## F4 H1 Li5 in R-3m, #166, ε_biax = +1.5% in the (0001) plane
DFT (LDA) results
m_e*: 0.74 mₑ

## MgHgGe2P4 in I-4, +2.4% uniaxial strain along [001], other dimensions held
WC results
m_e*: 0.09 mₑ

## defect chalcopyrite CdAl2Se4 in I-4, +0.8% biaxial strain in the (001) plane
DFT-r2SCAN results
m_e*: 0.21 mₑ

## Ag2 Ba2 O2 Te2 Zn1 in I4/mmm, #139
DFT-r2SCAN results
m_e*: 0.12 mₑ

## C8H10N2O6 in P1
DFT (LDA) results
remark: doubtful
m_e*: 4.95 mₑ

## Ca1 La2 Nb2 O9 in I4/mmm, #139
DFT-PBEsol results
m_e*: 0.41 mₑ

## Zr4Te3SeH4I4 in R3m
rVV10 results
m_e*: 0.71 mₑ

## H4 Pd1 Sr2 in I4/mmm, #139
SCAN+rVV10 results
m_e*: 0.43 mₑ

## MgCd6S7 in R3m
DFT-PBEsol results
m_e*: 0.14 mₑ

## Lu1 Mg2 O6 Sb1 in R3, #146, lattice parameters set to Mg2ScSbO6 values
DFT-PBEsol results
m_e*: 0.41 mₑ

## Hg2 Mg4 S3 Se3 in P3m1, #156
GLLB-SC results
m_e*: 0.19 mₑ

## Si1 Te1 in Cmc2_1, #36, under uniaxial strain of -0.75% in the [001] direction
TASK results
remark: doubtful
m_e*: 0.55 mₑ

## Cs1 La1 O6 Ti2 in P4/mmm, #123
DFT-r2SCAN results
remark: doubtful
m_e*: 0.69 mₑ

## CS2 in Pbcn
SCAN+rVV10 results
remark: doubtful
m_e*: 1.62 mₑ

## Ni1 Pt1 Si2 Zr2 in R3m, #160
DFT-HSE06 results
m_e*: 1.07 mₑ

## willemite-II Si3N4
DFT (LDA) results
m_e*: 0.60 mₑ
lab value: Si3N4 (amorphous): electron mass = 0.5 m_e (film, approximate value)